Calculated properties

formula, symmetry, measured, functional, result
Mn2FeB2, "P4/mbm, tetragonal", -, DFT-r2SCAN, average interband contribution to Im(ε) in the 800–2500 nm range 54
RhIrPt2, "Pmm2, orthorhombic", -, DFT-r2SCAN, E_form 0.01 eV per atom
CaLa5Zn4, "P4/mmm, tetragonal", -, DFT-r2SCAN, Bader partial charge averaged over La sites 0.83 e; Bader partial charge averaged over Zn sites -1.22 e
pyrite-type RhTe2, -, -, DFT-r2SCAN, real part of the dielectric function at 633 nm 16; imaginary dielectric function ε2(633 nm) 18
Ca5Ga, "P4/mmm, tetragonal", -, DFT-r2SCAN, E_form -0.17 eV per atom
Ca2InSn5, "Pbam, orthorhombic", -, DFT-r2SCAN, "L* 93; a* (CIELAB colour) -1; CIELAB b* (+ yellow, − blue) 1; CIELAB chroma 1"
AgZnCr4S8, F-43m, -, DFT-r2SCAN, elastic shear modulus 24.8 GPa; Young's modulus 68.2 GPa; Poisson's ratio ν 0.37; crystallographic density Dx 4.14 g/cm³; incompressibility K 90.6 GPa; universal anisotropic index 0.23
Cu2MnAl Heusler alloy, Fm-3m, "ordered moment 4 μB (Heusler, for Mn)", DFT-r2SCAN, m(Cu) 0.04 μB; m(Mn) 3.73 μB; m(Al) -0.07 μB
Sc2Zr2Ir3, "R-3m, rhombohedral", -, DFT-r2SCAN, real part of the dielectric function at 633 nm 6.2; imaginary dielectric function ε2(633 nm) 23
Nb2Ru, "P-3m1, trigonal", -, DFT-r2SCAN, interband contribution to ε2 at 3 eV 23; interband contribution to ε2 at 5 eV 16
TiPdAl2, "P4/mmm, tetragonal", -, DFT-r2SCAN, Bader partial charge averaged over Ti sites 1.12 e; Bader partial charge averaged over Pd sites -2.08 e; Bader partial charge averaged over Al sites 0.48 e
Nb4Mo3Cr, P4/mmm, -, DFT-r2SCAN, net spin moment 0.00 Bohr magnetons per atom
Sc2NiCuC, "P4/mmm, tetragonal", -, DFT-r2SCAN, reflectance (λ = 450 nm) 42 %; reflectance (λ = 550 nm) 50 %; reflectance (λ = 633 nm) 46 %; reflectance (λ = 650 nm) 45 %
CaLaNi2Ga4, "Amm2, orthorhombic", -, DFT-r2SCAN, width of the photon-energy range with hyperbolic dispersion 0.00 eV; average interband contribution to Im(ε) in the 800–2500 nm range 34
ScZrAs2, "I41/amd, tetragonal", -, DFT-r2SCAN, Bader partial charge averaged over Sc sites 1.64 e; Bader partial charge averaged over Zr sites 1.73 e; Bader partial charge averaged over As sites -1.68 e
Sc4Sb2N, "I4/mmm, tetragonal", -, DFT-r2SCAN, D(EF) with spin-orbit interaction 0.75 per eV per atom